mBJ predicts that the point defect Hg_Na in soda niter (NaNO₃) (site fraction 1/8) has a net spin magnetisation per cell of 1 μ_B and a largest atomic spin magnetic moment of 0.585 μ_B.
revPBE gives the point defect Au_Mg (site 1 of 2) in Mg₂AlNbO₆ (R3, #146) (doped with 25% gold) a net spin magnetisation per cell of 1 μ_B and a largest atomic spin magnetic moment of 0.418 μ_B.
PBEsol+D3 gives the point defect P_S (site 2 of 3) in Mg₂Zn₄S₃Te₃ (P3m1, #156) (site fraction 1/9) (remark: doubtful) a net spin magnetisation per cell of 0.221 μ_B and a largest atomic spin magnetic moment of 0.043 μ_B.
PBEsol gives Bi substituting for S in Hf2SSe3 (P3m1) (1 in 4) (remark: doubtful) a net spin magnetisation per cell of 0.444 μ_B and a largest atomic spin magnetic moment of 0.249 μ_B.
PBE predicts that the neutral point defect V_B in AlB₂P₃ (Cmc2₁, #36) (72 atoms/cell) (remark: doubtful) has a net spin magnetisation per cell of 0.991 μ_B.
r²SCAN+D4 predicts that a neutral In vacancy (next to 1 As and 3 Sb) in In3Ga2As3Sb2 (Cm) (30-atom cell) (remark: doubtful) has a net spin magnetisation per cell of 0.989 μ_B.
PBE+D4 gives the neutral point defect Ga_P in GaAlNP (R3m, #160) (28 atoms/cell) (remark: doubtful: the moment doesn't fit the electron count, so bands are partly filled on this k-mesh) a net spin magnetisation per cell of 1.334 μ_B and a largest atomic spin magnetic moment of 0.417 μ_B.
r2SCAN gives Sn substituting for Sb in In3P2Sb (P3m1) (1 in 4) (remark: doubtful: the moment doesn't fit the electron count, so bands are partly filled on this k-mesh) a net spin magnetisation per cell of 0.666 μ_B and a largest atomic spin magnetic moment of 0.143 μ_B.
BLYP+D3 predicts that the neutral point defect In_Te (next to 3 In) in ordered In₀.₇₅Ga₀.₂₅Te₀.₅Se₀.₅ (P3m1, #156) (32 atoms/cell) (remark: doubtful) has a net spin magnetisation per cell of 0.245 μ_B and a largest atomic spin magnetic moment of 0.031 μ_B.
r2SCAN predicts that the point defect Ge_Si (5-fold site) in CeIr₂Si₂ (Cmme, #67) (site fraction 1/12) (remark: doubtful) has a net spin magnetisation per cell of 3.578 μ_B.
PBE gives the point defect Pb_Al in ordered Ga₀.₅Al₀.₅B₂N₃ (Cm, #8) (site fraction 1/6) a net spin magnetisation per cell of 1 μ_B and a largest atomic spin magnetic moment of 0.199 μ_B.
RPBE predicts that the point defect Si_B in RbNa₂BO₃ (Pmmn, #59) (site fraction 1/4) has a net spin magnetisation per cell of 1 μ_B and a largest atomic spin magnetic moment of 0.455 μ_B.
LDA predicts that the neutral point defect V_Ba in cotunnite-type BaCl₂ (24 atoms/cell) (remark: doubtful: the moment doesn't fit the electron count, so bands are partly filled on this k-mesh) has a net spin magnetisation per cell of 0.638 μ_B and a largest atomic spin magnetic moment of 0.155 μ_B.
PBEsol gives the neutral point defect V_Ag in MgAg₆Cl₈ (Fm3̄m, #225) (30 atoms/cell) (remark: doubtful: the moment doesn't fit the electron count, so bands are partly filled on this k-mesh) a net spin magnetisation per cell of 0.506 μ_B and a largest atomic spin magnetic moment of 0.027 μ_B.
r2SCAN predicts that the neutral point defect Tiᵢ in benitoite-type BaTiSi₃O₉ (28 atoms/cell) has a net spin magnetisation per cell of 4 μ_B and a largest atomic spin magnetic moment of 2.102 μ_B.
vdW-DF-C09 predicts that the point defect Nb_Zr (4-fold site) in ordered Zr₀.₇₅Ti₀.₂₅O₂ (I4̄2m, #121) (site fraction 1/12) has a net spin magnetisation per cell of 1 μ_B and a largest atomic spin magnetic moment of 0.600 μ_B.